Calculated properties

[DFT (r2SCAN)] Sc5Mg4Ni [P4/mmm]: shear elastic modulus = 29.6 GPa, modulus of elasticity in tension = 75.6 GPa, Poisson coefficient = 0.28, density ρ = 2.90 g/cm³, K = 56.8 GPa, universal anisotropy = 2.5
[DFT (r2SCAN)] CaIrZnSn [Amm2, #38]: shear elastic modulus = 30.5 GPa, modulus of elasticity in tension = 79.7 GPa, Poisson coefficient = 0.30, density ρ = 8.34 g/cm³, K = 64.2 GPa, universal anisotropy = 1.4
[DFT (r2SCAN)] Mg5In2Sn2 [C2/m, #12]: shear elastic modulus = 19.9 GPa, modulus of elasticity in tension = 52.0 GPa, Poisson coefficient = 0.31, density ρ = 4.51 g/cm³, K = 45.6 GPa, universal anisotropy = 0.38
[DFT (r2SCAN)] Sc5GaTe4 [I4/m, #87]: shear elastic modulus = 39.4 GPa, modulus of elasticity in tension = 98.2 GPa, Poisson coefficient = 0.25, density ρ = 5.39 g/cm³, K = 64.3 GPa, universal anisotropy = 0.60